First-principles data

RuPt4Cu2Al (P4/mmm), neutral Ru-on-Pt antisite, 32-atom cell
functional: HSE06
density of states within about 0.4 eV of the Fermi level: 0.539 states/eV per atom

tetragonal Cr2Ni9Sn (P4/mmm)
functional: r²SCAN
density of states within about 0.4 eV of the Fermi level: 1.068 states/eV per atom
spin polarisation near the Fermi level: 52.50 %
largest spin moment on one atom: 2.647 μB

cubic Y4AsSe3 (Pm-3m), neutral Y_i center, 32-atom supercell
functional: GGA-PBEsol
density of states within about 0.4 eV of the Fermi level: 0.453 states/eV per atom

tetragonal TiRu2NiAl2 (P4mm)
functional: HISS
density of states within about 0.4 eV of the Fermi level: 0.234 states/eV per atom

Ba3CrN3 (P63/m)
functional: GGA-PBEsol
density of states within about 0.4 eV of the Fermi level: 0.260 states/eV per atom

Co2PtNi2Al5 (P4mm), neutral Pt-on-Co antisite (site 2 of 2), 40-atom cell
functional: r²SCAN+rVV10
density of states within about 0.4 eV of the Fermi level: 0.375 states/eV per atom
spin polarisation near the Fermi level: 13.54 %
largest spin moment on one atom: 0.903 μB

monoclinic MoSi2O6 (C2/c)
functional: GGA-PBEsol
density of states within about 0.4 eV of the Fermi level: 0.152 states/eV per atom

tetragonal Ta2Pd9Ga (P4/mmm), neutral V_Pd center (site 4 of 4), 24-atom supercell
functional: SOGGA
density of states within about 0.4 eV of the Fermi level: 0.633 states/eV per atom

trigonal SnGe14C (P3m1), neutral C_i center, 48-atom supercell
functional: GGA-PBEsol
density of states within about 0.4 eV of the Fermi level: 0.114 states/eV per atom

La5Ag2In (I4/mcm), neutral La interstitial, 32-atom cell
functional: GGA-PBEsol
density of states within about 0.4 eV of the Fermi level: 1.218 states/eV per atom

monoclinic MoRuGe2 (P2_1)
functional: r²SCAN
density of states within about 0.4 eV of the Fermi level: 0.636 states/eV per atom
energy of mixing from RuGe and MoGe in the P213 structure: 26.54 meV/atom

Ba2CaPd3Bi4 (P-4m2), neutral Pd vacancy (5-fold site), 30-atom cell
functional: LDA
density of states within about 0.4 eV of the Fermi level: 0.511 states/eV per atom